AlAs3Ga2 (P-4m2), under biaxial strain of +4.5% in the (110) plane, other dimensions fixed / GFN1-xTB (tight binding) / strain energy per atom 32.81 meV atom⁻¹ / avg. in-plane stress (+ = tension) 4.610 GPa
O2Si (C2221), -1% (001) biaxial strain / BKS (force field) / strain energy per atom 0.531 meV atom⁻¹ / avg. in-plane stress (+ = tension) -0.574 GPa
CIn2S (R3m), +2% (0001) biaxial strain / PET-OMat-S (machine-learned potential) / strain energy per atom 7.863 meV atom⁻¹ / avg. in-plane stress (+ = tension) 2.808 GPa
Ge2Si2TaW (C2/m), +2% (010) biaxial strain / DFT-PBEsol / strain energy per atom 11.88 meV atom⁻¹ / avg. in-plane stress (+ = tension) 6.477 GPa